Calculated properties

At the HSE06+D3(BJ) level, the point defect P_S (site 3 of 3) in S3Se3Sn2Zr (No. 156) (substitution level 1/12) shows a calculated HOMO-LUMO gap of 0.315 eV, a cell spin magnetic moment of 1 Bohr magnetons and a highest spin moment of any atom of 0.441 Bohr magnetons.
At the GGA-PBEsol level, a neutral P-on-Nb antisite (site 5 of 5) in Nb8AsP7 (P1) (32-atom cell) shows a calculated HOMO-LUMO gap of 0.000 eV.